Crystal, System, Method, Remark, Result
"cadmium-doped ZnO, hexagonal BN-like polymorph with planarity enforced, 8.33% cation-site doping", "+1% biaxial strain relative to the wurtzite phase's (0001) plane, one Zn44Cd4O48 SQS cell", r²SCAN+rVV10, not checked against measurements, total energy relative to the wurtzite-structure film 192.8 meV per formula unit
polar orthorhombic (Pca21) ZrO2 with S on 1.56% of the anion sites, "stress-free, Zr32O63S cell, lowest unconstrained path found for polarization reversal in 32 formula units", DFT-PBEsol, not checked against measurements; its saddle is one of uniform reversal, polarisation switching barrier 41.8 meV per formula unit
gas-phase dissociative ionization e⁻ + InCl2(iPr-amd) → InCl(iPr-amd)⁺ + Cl + 2 e⁻, "iPr-amd: N,N'-diisopropylacetamidinato", r²SCAN-D4//ωB97X-D3(BJ), not checked against measurements, 0 K thermochemical threshold energy 10.31 eV
one Se atom on free-standing graphene with an O-substituted divacancy (4 rim atoms replaced), -, r²SCAN+rVV10, bonds of the sheet break open; the atom probably desorbs more easily than it passes, "ZPE correction to the penetration barrier, from the adsorbed state 0.01 eV"